Simulation summary

Calculations on Cr on C's site in 4H-SiC in P63mc (4H polytype, quasi-cubic (k) C site, neutral, 2 unpaired electrons, Cr relaxed off the site, like an interstitial beside a vacancy, 1e20 defects/cm³) with r²SCAN + T-matrix and Boltzmann transport (remark: this method missed its lab check; leaves out scattering by the defect's spin or reorientation) yield a mean phonon-defect scattering rate at 2 THz (force-constant perturbation only) of 0.43 ns⁻¹, a mean phonon-defect scattering rate at 3 THz (force-constant perturbation only) of 2.5 ns⁻¹, a mean phonon-defect scattering rate at 4 THz (force-constant perturbation only) of 10 ns⁻¹, a mean phonon-defect scattering rate at 6 THz (force-constant perturbation only) of 130 ns⁻¹, a mean phonon-defect scattering rate at 8 THz (force-constant perturbation only) of 200 ns⁻¹ and a mean phonon-defect scattering rate at 12 THz (force-constant perturbation only) of 170 ns⁻¹. Calculations on a W substitutional (WC) in C in Fd$\bar{3}$m (1×10²⁰ cm⁻³ defects in the +2 charge state, W displaced from the lattice site on relaxation, without phonon–carrier scattering) with PBEsol (partly with r²SCAN force constants) + T-matrix and Boltzmann transport (remark: the same calculation in r2SCAN missed its lab check on dopants that give free carriers; from a small supercell, whose images affect the defect strongly) yield a mean phonon-defect scattering rate at 4 THz (force-constant perturbation only) of 0.45 ns⁻¹, a mean phonon-defect scattering rate at 6 THz (force-constant perturbation only) of 2.3 ns⁻¹, a mean phonon-defect scattering rate at 8 THz (force-constant perturbation only) of 7.8 ns⁻¹, a mean phonon-defect scattering rate at 12 THz (force-constant perturbation only) of 60 ns⁻¹, a mean phonon-defect scattering rate at 16 THz (force-constant perturbation only) of 200 ns⁻¹ and a mean phonon-defect scattering rate at 24 THz (force-constant perturbation only) of 160 ns⁻¹. Calculations on a Be substitutional on Ga (BeGa) in β-Ga$_2$O$_3$ (Ga tetrahedral site, q = +1, defect density 1e20 cm⁻³, without phonon–carrier scattering) with HSE06 (partly with r²SCAN force constants) + T-matrix and Boltzmann transport (remark: the same calculation in r2SCAN missed its lab check on dopants that give free carriers; the defect's scattering is probably a little low) yield a mean phonon-defect scattering rate at 1.5 THz (force-constant perturbation only) of 7.3 ns⁻¹, a mean phonon-defect scattering rate at 2 THz (force-constant perturbation only) of 39 ns⁻¹, a mean phonon-defect scattering rate at 3 THz (force-constant perturbation only) of 95 ns⁻¹, a mean phonon-defect scattering rate at 4 THz (force-constant perturbation only) of 95 ns⁻¹ and a mean phonon-defect scattering rate at 6 THz (force-constant perturbation only) of 100 ns⁻¹. Calculations on Al at an interstitial site ($\mathrm{Al_{i}}$) in zinc-blende BP (q = +2, S = 1/2, n$_{def}$ = 1 × 10²⁰ cm⁻³, no scattering by free electrons or holes) with PBEsol (partly with r²SCAN force constants) + T-matrix and Boltzmann transport (remark: the same calculation in r2SCAN missed its lab check on dopants that give free carriers; leaves out scattering by the defect's spin or reorientation; from a small supercell, whose images affect the defect strongly; sensitive to a small gap between the defect's levels) yield a mean phonon-defect scattering rate at 1.5 THz (force-constant perturbation only) of 0.030 ns⁻¹, a mean phonon-defect scattering rate at 2 THz (force-constant perturbation only) of 0.10 ns⁻¹, a mean phonon-defect scattering rate at 3 THz (force-constant perturbation only) of 0.60 ns⁻¹, a mean phonon-defect scattering rate at 4 THz (force-constant perturbation only) of 2.4 ns⁻¹, a mean phonon-defect scattering rate at 6 THz (force-constant perturbation only) of 25 ns⁻¹ and a mean phonon-defect scattering rate at 8 THz (force-constant perturbation only) of 87 ns⁻¹.